When a single Si atom adsorbed on Ir(110) is calculated with transition-state theory on r²SCAN+rVV10 with PBEsol's prefactor (remark: this method missed its lab check on barriers; the program warned about an electronic state; the slab's magnetism may be an artefact; the prefactor is assumed, and may be tenfold off), the site-exchange rate per path with a top-layer atom, 25 °C is 2.3e-06 s⁻¹, the site-exchange rate per path with a top-layer atom, 100 °C is 0.0097 s⁻¹, the site-exchange rate per path with a top-layer atom, 250 °C is 130 s⁻¹ and the site-exchange rate per path with a top-layer atom, 400 °C is 26000 s⁻¹.
We ran harmonic transition-state theory on r²SCAN+rVV10//rev-vdW-DF2 on the reaction SiH3CH3* → CH3* + SiH3* on Ni-terminated δ-Ni2Si(100) (axes b < a < c) precovered with 7.6 CH3 per nm² (1.05 nm² of surface per periodic cell) (remark: the same calculation in rev-vdW-DF2 missed its lab check on clean surfaces' barriers; the layer rearranges into a higher form than its reference, and a lower one may exist; the search may have missed a lower arrangement of the layer; only an estimate, as no saddle converged) and found that its lg(k_fwd/s⁻¹) at 200 °C is -13.5, its lg(k_fwd/s⁻¹) at 300 °C is -9.5, its lg(k_fwd/s⁻¹) at 400 °C is -6.6, its lg(k_rev/s⁻¹) at 300 °C, site-normalised, unit coverages is 3.3 and its log10 of the unblocked reaction probability per gas-surface encounter at 300 °C (no blocking by the layer) is -22.3.
When gaseous SnCl2(OtBu) (name: (tert-butoxo)dichlorotin) is calculated with G0W0@ωB97X-D3(BJ)//ωB97X-D3(BJ) (remark: not checked against measurements), the ionisation energy of occupied level 1, counted from the highest, degenerate levels grouped is 9.2 eV, the ionisation energy of occupied level 2, counted from the highest, degenerate levels grouped is 10.5 eV, the ionisation energy of occupied level 3, counted from the highest, degenerate levels grouped is 10.8 eV, the ionisation energy of occupied level 4, counted from the highest, degenerate levels grouped is 11.3 eV, the ionisation energy of occupied level 5, counted from the highest, degenerate levels grouped is 11.6 eV and the ionisation energy of occupied level 6, counted from the highest, degenerate levels grouped is 11.9 eV.
We ran PBE0-D3(BJ)//ωB97X-D3(BJ) on the gas-phase dissociative ionization e⁻ + Cu(nacnac)(N2) → Cu(N2)⁺ + nacnac + 2 e⁻ (nacnac: N,N'-dimethyl-2,4-pentanediiminato) (remark: not checked against measurements) and found that its reaction threshold energy from thermochemistry at 0 K is 10.90 eV.
We ran rev-vdW-DF2//r²SCAN+rVV10 on the reaction Pd* + Cl* + CH3OH(g) → Pd(OCH3)* + HCl(g) at a top Pd atom (originally bonded to 4 Cl) on (110) facet of α-PdCl₂ (simulation cell with a 1.55 nm² cross-section parallel to the surface) (remark: not checked against measurements) and found that its energy of reaction for ligand uptake is 0.56 eV.
When V_O–S complex near the a-La₂O₃/a-SiO₂ interface (within non-crystalline La₂O₃, 0.5 Å from interface no. 1) is calculated with HSE06 hybrid DFT (remark: one site in one model), the net spin magnetic moment in charge state +1 is 1 Bohr magnetons, the S–Si bond length, the shortest bond of the S atom, in charge state +1 is 2.095 Å, the Q(S) from IAO analysis, charge state +1 is -0.37 e and the largest Hirshfeld atomic magnetic moment, on O, in charge state +1 is 0.62 Bohr magnetons.
We ran RPBE on Zr at the coincidence interface of Cu(111) with Al-terminated wurtzite AlN(0001) (one solute atom per 0.72 nm², matched at 13:9 surface cells, rotated by 13.9°, AlN strained by -2.2% and -2.2%) (remark: the same calculation in r2SCAN missed its lab check; an idealized interface, with no sites tried inside the AlN; the conductor would break within itself first; includes a transfer of charge that parted faces wouldn't have) and found that its Rice-Wang ΔW_sep per solute, solute retained on the cleaved AlN surface (< 0 embrittling) is 1.57 eV.
We ran RPBE//r²SCAN+rVV10 on the etch step (*N)SiF3 + HF(g) + H2O(g) → *NH + H2O(g) + SiF4(g) (HF breaking the last Si-N back bond, with H2O as the proton's relay; once the site has reacted with 2 HF) on β-Si₃N₄(0001) with OH and NH coverages of 6.0 and 6.0 nm⁻² (computational cell spanning 1.50 nm² in the surface plane) (remark: r2SCAN+rVV10 missed its lab check on barriers; the reference surface relaxed to a lower form; the surface is metastable, as it has a lower form) and found that its ETS (relative to separated reactants) is 1.04 eV and its backward barrier from the surface-bound products is 2.23 eV.
We ran r2SCAN meta-GGA on a defect pair of a H interstitial defect and substitutional vanadium on the Si site in 4H-silicon carbide (4H polytype, charge -1, nearly C3v symmetry, local vibrational mode: the 2nd highest of 3) and found that its KE(defect H)/KE(mode) is 0.92 and its angle between the c axis and the displacement of the defect H atom is 88 degrees.
We ran RPBE on Mn-for-Sc substitution at the CSL interface of Al₃Sc(111) and Ti-terminated TiN(111) (areal solute density 1/0.87 nm⁻², commensurate 1:4 surface cells, θ = 0°, ε(TiN) = -3.4%, -3.4%) (remark: not checked against measurements; an idealized interface, with no sites tried inside the TiN) and found that its energy change on moving the solute from a substitutional site in bulk Al₃Sc to the most stable segregation site is -0.76 eV.
When an In atom (bonded to 5 O; to 6 O without the defect; 2.34 Å from the defect) at an O vacancy holding two H (charge +2; as one H on metal and a hydroxyl; the missing O was bonded to 4 In; nearest metals In at 2.1 Å, In at 2.3 Å, In at 2.3 Å, In at 2.7 Å and Zn at 3.7 Å) in amorphous indium-zinc oxide (2:1 In:Zn) is calculated with HSE06 on r²SCAN geometries (remark: such values missed their lab check, which had only other elements; a learned potential made the glass), the ¹¹⁵In NMR quadrupolar coupling parameter C_Q is -155 MHz.
When GaAs (F-43m) with Sn on 3.12% of the As sites (6.9×10²⁰ cm⁻³) (periodic array of neutral dopants, at the undoped r2SCAN lattice, no spin-orbit coupling) is calculated with LAK on r²SCAN geometries (remark: not checked against measurements), the rigid-band Fermi energy measured downward from the valence band edge of the dopant-free host at matched hole density is 0.222 eV and the density of states at EF with the host bands unperturbed and EF shifted to give the same hole concentration is 4.9e+21 per eV per cm³.
When a RuAl(110)/Pca2_1-Hf₀.₅Zr₀.₅O₂(001)/RuAl(110) heterostructure under short-circuit boundary conditions (8 cation planes thick, ordered alloy, CsCl-type RuAl strained to fit the film, abrupt single-domain model, polarization counted from cubic fluorite, with 1/2 O added for each outermost cation at its top interface) is calculated with PBEsol on r²SCAN+rVV10 geometries (remark: not checked against measurements; such voltages were far off in lab checks, mostly with the wrong sign), the built-in voltage Vbi (top minus bottom electron barrier, D = 0) is 0.01 V.
We ran r²SCAN+rVV10 on one triplet O2 molecule in Hf₂Si₂O₅N₂ glass (lowest-energy site in one cell, centered 2.46 Å from the nearest atom of the pristine glass, shortest O–O contact 2.52 Å) (remark: not checked against measurements; a learned potential made the glass; the search can miss sites where the gas takes an electron or reacts) and found that its E_sol (vs. free gas, < 0 if bound) is 0.56 eV and its ZPE term in the dissolution energy is 0.06 eV.
We ran r²SCAN+rVV10 on Si0.5Ge0.5(100)-(2×1), with one H on each dimer atom, after adsorbing 19.6 O per nm² (1.23 nm² cell) (remark: a rebuilt layer, which a real surface needn't reach; one random arrangement of the alloy) and found that its mean Bader charge of lifted surface Si bonded to 4 O from the added atoms, before modification is 0.63 e and its final mean Bader charge on lifted surface Si with 4 bonds to added O is 3.34 e.
When a N–Al defect pair (N_O–Al_Zr) in ordered Hf₀.₅Zr₀.₅O₂ (Pc, no. 7) (polar orthorhombic phase, Hf and Zr in alternate (001) planes, charge -1, spin 1/2, on the O site with 1 Hf and 2 Zr at a mean 2.11 Å, about C1 symmetry, nucleus: O with 2 Hf at 2.05 to 2.12 Å and 1 Zr at 2.16 Å, 2.88 Å from the atom with the most spin) is calculated with r²SCAN on HSE06 geometries (remark: in a test radical the isotropic part was over 25% off the all-electron value), the Fermi contact hyperfine coupling a_iso of ¹⁷O is -8.50 MHz and the ¹⁷O anisotropic hfi parameter (A∥ − a)/2 is -3.57 MHz.